compound	space group	functional	optimized power factor S²σ for electron doping (directional mean, model calibrated on full matrix elements) [μW/(cm K²)]
rhombohedral WS2	R3m	a model fitted to full electron-phonon transport (PBEsol, on bands fitted to HSE06's, with spin-orbit coupling)	130
hexagonal ScAlCO	P63mc	a model fitted to full electron-phonon transport (PBEsol, on bands fitted to HSE06's)	24